Q: What does r2SCAN meta-GGA give for a randomly mixed alloy of Zn0.756Sn0.244S (F-43m, cubic) (remark: The cell didn't keep the structure that is given, since its atoms moved up to 1.7 Å from their sites, so its values are those of a distorted form)?
A: The atomic volume is 21.6 Å³ per atom.

Q: What does r2SCAN meta-GGA give for gadolinium yttrium oxide (GdY7O12) (I212121, orthorhombic)?
A: The atomic volume is 15.0 Å³ per atom.